First-principles data

Q: What does r2SCAN+rVV10 give for Fe₂NbSb in P4̄m2, #115?
A: The atomic volume is 15.6 A^3/atom.

Task: estimate the DFT-r2SCAN result for Pt₈ReO₄(PO₄)(SO₄)₆ in P2, #3.
Answer: atomic volume 13.9 A^3/atom

Q: What does DFT-r2SCAN give for CaAl5P3 in Pm?
A: The atomic volume is 20.4 A^3/atom.

Q: What does DFT-r2SCAN give for TaSi in Pnma, #62 (non-spin-polarized)?
A: The atomic volume is 15.2 A^3/atom.

Q: What does DFT-r2SCAN give for Y₅N₄ in P3̄m1, #164?
A: The atomic volume is 16.6 A^3/atom.

Q: What does r2SCAN+U give for Ba₂Ti₅ReO₁₄ in R3̄m, #166?
A: The atomic volume is 11.7 A^3/atom.

Task: estimate the r2SCAN+U result for cobalt metastannate (CoSnO₃) in R3c, #161.
Answer: atomic volume 11.3 A^3/atom

Q: What does r2SCAN+rVV10 give for TiTeF₈ in P2₁2₁2₁, #19?
A: The atomic volume is 14.0 A^3/atom.

Task: estimate the DFT-r2SCAN result for AlHfVO₆ in P2/c, #13.
Answer: atomic volume 9.9 A^3/atom

Q: What does DFT-r2SCAN give for CuIn₂WO₄ in P1, #1?
A: The atomic volume is 13.5 A^3/atom.

Q: What does r2SCAN+U give for Ni₂HfO₅ in Pbam, #55?
A: The atomic volume is 9.8 A^3/atom.

Q: What does DFT-r2SCAN give for ZrFe5Ge in Pmn21?
A: The atomic volume is 14.0 A^3/atom.